Formula	Space group	System	Theory	Lattice thermal conductivity within one 100 nm grain (a) [W/(m K)]	Lattice thermal conductivity within one 100 nm grain (b) [W/(m K)]	Lattice thermal conductivity within one 100 nm grain (c) [W/(m K)]
Ca2LaNbO6	Pc	at 300 K	r2SCAN	1.4	1.4	1.4
TaGa3Ba3Si2O14	P321, trigonal	at 600 K	r2SCAN	1.3	1.3	1.7
AlZnCe3S7	P6_3, hexagonal	at 600 K	r2SCAN	0.72	0.72	0.95
Ga2BaTe4	Cccm, orthorhombic	at 300 K	r2SCAN+rVV10	1.9	1.1	0.82
LaGeBO5	P3_1, trigonal	at 600 K	r2SCAN	1.4	1.4	2.9
AgV2O6	P-1	at 600 K	r2SCAN	3.6	2.6	2.4
AgPtF6	P-1	at 300 K	r2SCAN	1.4	1.6	1.7
TiFeLaCaO6	Pc, monoclinic	at 600 K	r2SCAN+U	2.1	1.9	2.0
YBO3	Cmcm, orthorhombic	at 600 K	r2SCAN	2.6	2.8	4.0
Ba2SrRuO6	I4/m	at 300 K	r2SCAN	1.1	1.1	1.1
UCr2O6	P-31m, trigonal	at 600 K	r2SCAN+U	7.4	7.4	7.7
tetragonal AuCsBr3 perovskite	I4/mmm, tetragonal	at 300 K	r2SCAN+rVV10	0.36	0.36	0.30